DFT results

L11 PtPd (11-20), 6.9 Å thick by GGA-PBE -> DOS within ~0.2 eV of EF 1.768 states/eV per atom
hexagonal Li3Ag (0001) (space group P63/mmc, No. 194), 9.3 Å thick by GGA-PBEsol (remark: doubtful) -> DOS within ~0.2 eV of EF 0.243 states/eV per atom
C54 TiSi2 (space group Fddd), (001) surface, 4.3 Å film by r²SCAN -> DOS within ~0.2 eV of EF 0.677 states/eV per atom
tetragonal TaMoN (space group P4/nmm, No. 129) by GGA-PBE -> DOS within ~0.2 eV of EF 0.269 states/eV per atom